Calculated properties

| Crystal | Space group | System | Method | Result | observed |
|---|---|---|---|---|---|
| Ag₂AsF₈ | C2/m, monoclinic | - | HSE06+D3(BJ) | density of states within about 0.4 eV of the Fermi level 0.171 states/eV per atom | - |
| AlRuO₃ | Pm-3m, cubic | - | MACE-MPA-0 (machine-learned potential) | longitudinal speed of sound in a polycrystal 5.979 km/s; transverse speed of sound in a polycrystal 1.735 km/s; elastic Debye temperature 258.2 K | - |
| Y6FeBi2 | P-62m | - | DFT-LDA | computed band gap 0.00 eV | - |
| B2 TiRu | Pm-3m | +6.75% shear strain between [110] and [001] | AM05 | computed band gap 0.00 eV | unstrained TiRu (B2, Pm-3m): band gap = 0 eV (a metal, no gap) |
| WRh | Amm2 | - | vdW-DF3-opt2 | density of states within about 0.4 eV of the Fermi level 0.856 states/eV per atom | - |
| Ta₂SnO₆ | C2/m, monoclinic | - | MACE-MPA-0 (machine-learned potential) | formation energy -2.65 eV/atom | - |
| LaRu₂Zn₂C | P4/mmm, tetragonal | - | r2SCAN meta-GGA | lattice constant a 4.111 Å; lattice constant c 5.610 Å; density 8.473 g/cm³; mean distance to the nearest neighbour 2.336 Å | - |
| Zr₂PdAg₃Al₂ | P3m1, trigonal | - | r2SCAN+rVV10 | volume 18.0 Å³/atom | - |